Computed values

According to DFT (PBEsol), tetragonal BaNiSn3 (I4mm) (compare: mixture) has a band gap in PBEsol of 0.00 eV.
According to a learned potential, on a structure that the potential relaxed and DFT didn't, cubic Pt3S4 (Pm-3n) has a volume by a learned potential, on a structure that it relaxed and DFT didn't of 19.22 Å³ per atom, a formation energy by a learned potential, on a structure that it relaxed and DFT didn't of -0.071 eV per atom and an energy above rivals by a learned potential, on a structure that it relaxed and DFT didn't of 339 meV per atom.
At the HSE06 trap levels in a multiphonon trap-assisted tunnelling and Tsu-Esaki device model level, F (CN = 3) next to 2 Sc atoms in HfO2 (t = 2.3 nm) on a SiO2 IL (tIL = 1 nm, dipole = +0.2 V) shows a log10 of the gate leakage in A/cm² of -2.58.
At the r²SCAN+rVV10 level, rhombohedral Zr3Pb2C2 (R-3m) shows a volume of 18.4 Å³ per atom.
According to r²SCAN+rVV10, rock salt LaSe (Fm-3m) has an energy of formation of -2.27 eV per atom. In the lab, it shows a formation enthalpy of -398.5 kJ/mol (298.15 K, derived from measured atomisation enthalpy, Knudsen effusion mass spectrometry).
According to RPBE, a monoclinic W4MoC5(11-2) slab (C2) (remark: on the W4Mo side of (11−2), nearest to W) has a barrier to splitting gaseous N2 in RPBE of 0.11 eV, a barrier to splitting adsorbed N2 in RPBE of 1.05 eV, a transition-state energy for splitting N2 in RPBE of 0.00 eV and an energy of N2's fragments side by side in RPBE of -1.52 eV.
According to r2SCAN meta-GGA, CaZn25OS25 (R3) has a volume of 19.5 Å³ per atom.
According to HSE (33% exact exchange) defect energies in mass action, 350 °C-annealed GaSb with an AlSb content of 40% and zinc doping of 10^20.35 cm⁻³ (growth conditions: 695 °C, anion share 0.75, 10^−4 bar hydrogen) has a log10 of the holes per cm³ of 20.34, a log10 of the solubility per cm³ of 20.39 and a supersaturation of -0.0244 eV.
According to r2SCAN meta-GGA, tetragonal LuOsGe (I4/mmm) has a net moment of 0.00 μB per atom.
According to VASP (r²SCAN), +0.36%-strained Si with [Al] = 9 × 10¹⁴ cm⁻³ has a binding energy of 40.6 meV, a rms radius of 2.65 nm and a freeze-out temperature of 75.7 K.
According to HSE06+D3, rhombohedral AsI3 (R-3) has an energy of formation of -0.18 eV per atom. Experimentally, AsI3 (R-3) has a formation enthalpy of -57 kJ/mol (298 K).
At the r2SCAN meta-GGA level, RbLiSc2O4 (R3m) shows an energy of formation of -3.04 eV per atom.
At the r2SCAN meta-GGA level, tetragonal BaCo2Ge2 (I4/mmm) shows a density of 6.59 g/cm³, an energy above competing phases of 53 meV/atom, a cohesive energy of 4.18 eV/atom and a states at Fermi level of 0.29 per eV per atom.
According to r²SCAN+D4, 1T-Nb2CS2 has a net moment of 0.00 μB per atom.
According to r2SCAN meta-GGA, FeCo2Sn3 (Cmmm) has a largest atomic moment of 2.79 μB, a magnetisation of 0.00 T, a size of the spin polarisation at Fermi level of 0.0 % and a lead of parallel spins over the best other order of -17 meV per magnetic atom.
According to r²SCAN+U ΔSCF, scaled to measurement, tetragonal CaSiN2 (I-42d) has an estimated energy of Eu²⁺'s lowest 4f-5d absorption of 2.25 eV.
At the PET-MAD corrected by r²SCAN, by classical dynamics level, hexagonal NaBH3 (P6_3mc) (element: Na, temperature: 600, vacancies: 2) shows a log10 of Na's tracer diffusion coefficient (or its upper limit) at 600 K with 2% of its sites empty, in dynamics under a potential corrected by DFT of -6.48 cm²/s, a log ionic conductivity of Na (or its upper limit) at 600 K with 2% of its sites empty of -1.60 log₁₀ of S/cm and an activation energy of Na's diffusion with 2% of its sites empty, in dynamics under a potential corrected by DFT of 0.27 eV.
At the r2SCAN meta-GGA level, triclinic LiAu(IO3)4 (P-1) shows a volume of 15.2 Å³ per atom.
According to r2SCAN meta-GGA, an orthorhombic LaPd2Si(101) slab (Pnma) has a work function of 2.76 eV.
At the DFT code (PBEsol) level, Ru: the Ru(0001) surface with 1 O, 2 Ru and 1 H added, structure b7b23d shows an energy from the start of 0.31 eV.
At the DFT (PBE) level, a cubic CeIr3(111) slab (Pm-3m) shows a surface energy of 1.75 J/m².
According to our DFT code (PBEsol), SiC: 4H-SiC with 2 Cl and 1 H added, in charge state +2, structure 8b9cc8 has an energy from the start of -0.76 eV.
According to r²SCAN+rVV10, rhombohedral BiSbTe3 (R3m) has a density of 6.98 g/cm³, an energy above competing phases of 2 meV/atom and a cohesive energy of 2.77 eV/atom.
According to r2SCAN meta-GGA, La2RhPd (Amm2) has a density of 8.24 g/cm³, an energy above competing phases of 16 meV/atom, a cohesive energy of 5.17 eV/atom and a states at Fermi level of 0.58 per eV per atom.
At the PBEsol+U+V (U and V by linear response) level, Y2Ni2O7 (Fd-3m) (element: Ni) shows a largest moment of an atom by PBEsol+U+V of 0.00 μB.
According to r2SCAN meta-GGA, a tetragonal CaTa6Ru3(001) slab (P4/mmm) (alternative slab cut) has a surface energy of 1.40 J/m².
At the r2SCAN meta-GGA level, tetragonal Cs4RbF5 (I4/m) shows a volume of 26.2 Å³ per atom.
According to our DFT code (r²SCAN), SiGe alloy (Ge fraction: 30%, dopant: Zn, doping level: 10^15.4/cm³, growth temperature: 700 °C) (remark: an upper limit) has a log10 of the compensating charge per cm³ of 12.
At the r2SCAN meta-GGA level, an orthorhombic Dy2NiSi2(001) slab (Immm) shows a work function of 3.08 eV.
According to r2SCAN meta-GGA, Ca3O2(OH)2 (R-3m) has a net moment of 0.00 μB per atom.
At the optB86b-vdW level, ZrCl (R-3m) shows an energy of formation of -1.47 eV per atom. As measured, it has a formation enthalpy of -63 kcal/mol (single crystal, 298.15 K).
According to a fit to the RPA's screening (on r²SCAN's bands), KI (Pm-3m) has an inverse range of the screening of 1.18 Å⁻¹.